Computed values

BiSbSe3 (space group R3m, #160), two-dimensional structure, 1 layer thick
functional: HSEsol
remark: doubtful
electron affinity (EA): 4.90 eV

ZrCl4 (space group P-1, #2), Se_Cl (1-fold site), sublattice concentration 1/24
functional: rev-vdW-DF2
remark: doubtful: it relaxed to a cell whose proportions differ from the given one's by over 8%
net spin magnetic moment per cell: 1.001 Bohr magnetons
highest spin magnetic moment among all atomic sites: 0.496 Bohr magnetons

MnBi2Se2Te2 (space group P1)
functional: r²SCAN+rVV10
calculated max. energy gap near EF: 0.854 eV
calculated energy gap between occupied and unoccupied states: 0.854 eV

Ti3V2Ge3 (space group P63/mcm, #193), Fe_V, sublattice concentration 1/8
functional: LAK
remark: doubtful: it includes the strain energy of another functional's geometry
substitution energy: 0.83 eV